DFT results

Task: estimate the HISS result for a V_O–F pair near the monoclinic HfO2(001)/amorphous SiO2 heterointerface (located in the monoclinic-phase HfO2, 0.5 Å off interface #2) (remark: one site in one model; includes a wider rearrangement of the stack; the same calculation in HSE06 missed its lab check).
Answer: CTL (+1/-1) relative to the m-HfO2 VBM 4.61 eV and CTL (-1/-2) relative to the m-HfO2 VBM 6.02 eV